gaseous GaMe2(OEt) (name: ethoxodimethylgallium) was studied in ωB97M-V without VV10//ωB97X-D3(BJ), where its total dipole moment equals 1.56 D.
Within PBE0-D3(BJ), gaseous BF3(OH2) is found to have a total dipole moment of 4.54 D, an E$_{HOMO}$ of -10.91 eV, a theoretical energy difference between the LUMO and the HOMO of 9.90 eV, a zero-point vibrational energy of 99.6 kJ/mol, an entropy at 298 K and standard pressure of 317 J/(mol K) and a strongest IR band position (harmonic) of 1346 cm-1.
gaseous cyclopentanone was studied in ωB97M-V without VV10//ωB97X-D3(BJ), where its total dipole moment equals 3.25 D and its average static electronic dipole polarizability equals 9.10 Å3.
gaseous GaH3(PH3) (name: trihydrido(phosphine)gallium) was studied in ωB97M-V without VV10//ωB97X-D3(BJ), where its total dipole moment equals 3.86 D.
gaseous Cu(OtBu) was studied in PBE0-D3(BJ), where its total dipole moment equals 3.19 D, its E$_{HOMO}$ equals -6.35 eV, its theoretical energy difference between the LUMO and the HOMO equals 3.82 eV, its zero-point vibrational energy equals 327.0 kJ/mol, its entropy at 298 K and standard pressure equals 364 J/(mol K) and its strongest IR band position (harmonic) equals 1220 cm-1.
Within ωB97M-V without VV10//ωB97X-D3(BJ), gaseous Ti(OEt)2 (name: diethoxotitanium) is found to have a total dipole moment of 0.34 D.
gaseous Ni(C14H23)2 (C14H23 has SMILES CC(C)c1cc(C(C)C)c(C(C)C)[cH-]1) (from the crystal with space group P-1, 1 formula unit per primitive cell) was studied in rev-vdW-DF2, where its total dipole moment equals 0.12 D, its lowest harmonic vibrational frequency equals 32 cm-1 and its mean distance between bonded nickel and carbon atoms equals 2.186 Å.
gaseous Mo(C2H5)Cl3 was studied in ωB97X-D3(BJ), where its permanent dipole moment equals 2.13 D.